DFT results

amorphous InGaZnO4 generated with a cooling rate of 270 K/ps, Zn atom (bonded to 4 O; 2.46 Å from the defect) at an O vacancy (charge +2; the missing O was bonded to 1 In, 1 Ga and 2 Zn; nearest metals In at 2.2 Å, Ga at 2.4 Å, Zn at 2.4 Å, Zn at 2.5 Å and In at 3.6 Å) by r2SCAN (remark: not checked against measurements; a learned potential made the glass; without the cell's charged background, about 0.2 eV higher per unit of positive charge; with the core hole its sign may differ) → initial-state contribution to the Zn 1s binding energy shift from the average over Zn atoms in the defect-free film 0.67 eV, initial-state Zn 1s core-level binding energy shift relative to the same atom in the defect-free structure 0.63 eV